Computed values

[PBEsol on HSE06 geometries] alpha-Al2O3, Ga substitutional on Al next to the O self-interstitial, charge +1, spin 1/2, about C1 symmetry, nucleus: O with 3 Al at 1.87 to 2.01 Å and 1 Ga at 2.06 Å, 3.39 Å from the atom with the most spin: isotropic ¹⁷O hyperfine coupling a = -9.38 MHz, axial ¹⁷O hyperfine coupling b (A∥ = a + 2b) = -7.08 MHz, quadrupole coupling eQVzz/h of ¹⁷O = 2.42 MHz, net spin on the atom (in its Voronoi cell) = 0.043 electrons
[r2SCAN on HSE06 geometries] hafnon (HfSiO4), B substitutional on Si next to interstitial H, charge -1, spin 1/2, about C1 symmetry, nucleus: O with 1 B at 1.44 Å and 2 Hf at 2.12 to 2.26 Å, 1.44 Å from the atom with the most spin (remark: this charge is never the stable one; in a test radical the isotropic part was over 25% off the all-electron value): isotropic ¹⁷O hyperfine coupling a = -44.2 MHz, axial ¹⁷O hyperfine coupling b (A∥ = a + 2b) = -6.27 MHz
[r2SCAN on HSE06 geometries] monoclinic ZrO2, Ga substitutional on Zr, charge +2, spin 3/2, about C1 symmetry, nucleus: O with 3 Zr at 2.18 to 2.24 Å, 2.62 Å from the atom with the most spin (remark: a lower, rearranged state exists; in a test radical the isotropic part was over 25% off the all-electron value): isotropic ¹⁷O hyperfine coupling a = -29.3 MHz, axial ¹⁷O hyperfine coupling b (A∥ = a + 2b) = -36.5 MHz
[PBEsol on HSE06 geometries] ZrSiO4 in I41/amd, Y on Zr's site, charge 0, spin 1/2, about C1 symmetry, nucleus: O with 1 Si at 1.64 Å and 2 Zr at 2.16 to 2.28 Å, 2.69 Å from the atom with the most spin (remark: the defect's images may have set the spin's place): isotropic ¹⁷O hyperfine coupling a = -3.45 MHz, axial ¹⁷O hyperfine coupling b (A∥ = a + 2b) = -2.76 MHz, quadrupole coupling eQVzz/h of ¹⁷O = 2.95 MHz, net spin on the atom (in its Voronoi cell) = 0.016 electrons
[DD-PBE0 on HSE06 geometries] hexagonal La2O3 in P-3m1, N substitutional on O next to interstitial H, charge -1, spin 1/2, on the O site with 6 La at a mean 2.73 Å, about C3v symmetry, nucleus: O with 4 La at 2.33 to 2.42 Å, 3.82 Å from the atom with the most spin, mean of 3 alike (remark: this charge is never the stable one): isotropic ¹⁷O hyperfine coupling a = -0.80 MHz, axial ¹⁷O hyperfine coupling b (A∥ = a + 2b) = -2.46 MHz, quadrupole coupling eQVzz/h of ¹⁷O = 0.79 MHz, net spin on the atom (in its Voronoi cell) = 0.044 electrons
[PBEsol on HSE06 geometries] monoclinic HfO2, Sn substitutional on Hf next to interstitial Cu, charge +2, spin 1/2, about C1 symmetry, nucleus: O with 1 Cu at 1.93 Å, 2 Hf at 2.14 to 2.22 Å and 1 Sn at 2.15 Å, 1.93 Å from the atom with the most spin: isotropic ¹⁷O hyperfine coupling a = -34.8 MHz, axial ¹⁷O hyperfine coupling b (A∥ = a + 2b) = -17.9 MHz, quadrupole coupling eQVzz/h of ¹⁷O = 3.74 MHz, net spin on the atom (in its Voronoi cell) = 0.107 electrons
[r2SCAN on HSE06 geometries] ZnO, S substitutional on O, charge +1, spin 1/2, about C1 symmetry, nucleus: O with 4 Zn at 1.94 to 1.99 Å, 3.28 Å from the atom with the most spin (remark: this charge is never the stable one; not fully relaxed; probably depends on the cell's size; sensitive to the k-mesh; in a test radical the isotropic part was over 25% off the all-electron value): isotropic ¹⁷O hyperfine coupling a = -2.69 MHz, axial ¹⁷O hyperfine coupling b (A∥ = a + 2b) = -3.62 MHz
[DD-PBE0 on HSE06 geometries] rutile (TiO2), Pt substitutional on Ti, charge -1, spin 1/2, about D2h symmetry, nucleus: O with 2 Ti at 1.87 to 1.88 Å and 1 Pt at 2.08 Å, 2.08 Å from the atom with the most spin, mean of 2 alike: isotropic ¹⁷O hyperfine coupling a = -78.7 MHz, axial ¹⁷O hyperfine coupling b (A∥ = a + 2b) = -2.54 MHz, quadrupole coupling eQVzz/h of ¹⁷O = -4.96 MHz, net spin on the atom (in its Voronoi cell) = 0.040 electrons
[r2SCAN on HSE06 geometries] ordered Hf0.5Zr0.5O2 in Pc, Al substitutional on Hf next to an Y substitutional on Hf, polar orthorhombic phase, Hf and Zr in alternate (001) planes, charge -1, spin 1/2, about C1 symmetry, nucleus: O with 1 Zr at 2.06 Å, 1 Hf at 2.10 Å and 1 Y at 2.14 Å, 2.92 Å from the atom with the most spin (remark: this charge is never the stable one; in a test radical the isotropic part was over 25% off the all-electron value): isotropic ¹⁷O hyperfine coupling a = -5.47 MHz, axial ¹⁷O hyperfine coupling b (A∥ = a + 2b) = -4.47 MHz
[PBEsol on HSE06 geometries] low quartz (SiO2), interstitial K, charge 0, spin 1/2, about C1 symmetry, nucleus: O with 2 Si at 1.59 to 1.72 Å and 1 K at 2.46 Å, 1.72 Å from the atom with the most spin (remark: this charge is never the stable one): isotropic ¹⁷O hyperfine coupling a = -29.6 MHz, axial ¹⁷O hyperfine coupling b (A∥ = a + 2b) = -2.42 MHz, quadrupole coupling eQVzz/h of ¹⁷O = -5.60 MHz, net spin on the atom (in its Voronoi cell) = 0.022 electrons
[r2SCAN on HSE06 geometries] monoclinic Ga2O3, Fe substitutional on Ga next to a Ge substitutional on Ga, charge 0, spin 2, on the Ga site with 4 O at a mean 1.84 Å and the Ga site with 6 O at a mean 2.00 Å, about C1 symmetry, nucleus: O with 3 Ga at 1.84 to 2.02 Å and 1 Fe at 2.19 Å, 2.19 Å from the atom with the most spin (remark: in a test radical the isotropic part was over 25% off the all-electron value): isotropic ¹⁷O hyperfine coupling a = -10.8 MHz, axial ¹⁷O hyperfine coupling b (A∥ = a + 2b) = -2.07 MHz
[r2SCAN on HSE06 geometries] tetragonal TiSrO3, vanadium substitutional on Ti, charge 0, spin 1/2, about C1 symmetry, nucleus: O with 1 V at 1.93 Å, 1 Ti at 1.96 Å and 2 Sr at 2.67 to 2.73 Å, 1.93 Å from the atom with the most spin (remark: some of the distortion may be the host's own; in a test radical the isotropic part was over 25% off the all-electron value): isotropic ¹⁷O hyperfine coupling a = -0.51 MHz, axial ¹⁷O hyperfine coupling b (A∥ = a + 2b) = -4.47 MHz